{"formula": "Si–O bond cleavage in SiF3-OAl(OH)2(H2O) (aluminum silicate cluster model) by HF2⁻ in aqueous solution", "case": "extra explicit waters: 3, etchant: 1 M, mechanism: associative", "xc": "LC-ωPBE-D3(BJ)/SMD//B3LYP-D4", "remark": "this method missed its lab check; the change with temperature is unreliable; another path, with a much lower barrier, may be taken instead; the metal has fewer neighbors than in many solids, so may react far more easily than its film; the metal may hold too few waters; forms with a further bridge, which can be much lower, were left out", "log10 of the per-bond transition state theory rate in s⁻¹ at 80 °C in 1 M etchant": 6.0}
{"formula": "Ge(111) with one Br bonded to every outermost Ge atom", "case": "etch step (*Ge)3GeBr + H2O(g) → (*Ge)3Ge(OH) + HBr(g) (H2O replacing Br), A = 1.25 nm² per surface cell", "xc": "HSE06-D3(BJ)//r2SCAN+rVV10", "remark": "r2SCAN+rVV10 missed its lab check on barriers", "energy barrier from the adsorbed state [eV]": 1.39, "ETS − E_separated reactants [eV]": 1.25, "transition-state energy relative to the adsorbed products [eV]": 0.76, "max_(i<j) (Ej − Ei) along the reaction path, including desorption [eV]": 1.39}